Computed values

| crystal | case | method | remark | result |
|---|---|---|---|---|
| interstitial H near the interface of amorphous SiO2 on amorphous InGaZnO4 (model 2) | z = 0.1 Å into a-InGaZnO4 (z = 0 at interface 1), nearest bonded atoms 1 O at q = +1, 1 In and 1 Zn at q = -1 | HISS | one site in one model; one charge is only metastable; the glass itself may hold the carrier; the same calculation in HSE06 missed its lab check | transition level above valence band of amorphous InGaZnO4 (+1/-1) 3.82 eV |
| magnesium on the gallium site near the interface of a-Al2O3 on a-InGaZnO4 | 2.3 Å deep in a-InGaZnO4, measured from interface 1 | r²SCAN | one site in one model; the glass itself may hold the carrier; includes a wider rearrangement of the stack; the same calculation in HSE06 missed its lab check | transition level above valence band of amorphous InGaZnO4 (+1/-1) 0.59 eV |
| oxygen vacancy near the a-HfO2/a-InGaZnO4 interface | 0.0 Å deep in a-HfO2, measured from interface 1 | HSE06 | one site in one model; one charge is only metastable; includes a wider rearrangement of the stack; a lower structure may be missing; this method missed its lab check | transition level above valence band of amorphous InGaZnO4 (+2/+1) 4.13 eV; transition level above valence band of amorphous InGaZnO4 (+2/0) 3.41 eV |